ordered InP$_{0.5}$As$_{0.5}$ [P3m1, #156], (11-20) facet, 8.4 Å film by PBE → conduction band minimum below the vacuum level 3.70 eV
ordered In$_{0.5}$Al$_{0.5}$YN$_{2}$ [P3m1, #156] by RPBE → calculated band-gap energy 1.32 eV